DFT results

Calculations on the gas-phase dissociative electron attachment e⁻ + B(vinyl)2 → B(vinyl)⁻ + C2H3 with ωB97M-V//ωB97X-D3(BJ) (remark: not checked against measurements) yield a thermodynamic energy threshold E$_{thr}$ at 0 K of 3.41 eV.